DFT results

r²SCAN gives Ge6Se5Te [C2/m] (-0.5% [010] uniaxial strain) a ΔE vs. the undeformed cell of 0.155 meV/atom and a uniaxial stress (tension positive) of -0.332 GPa.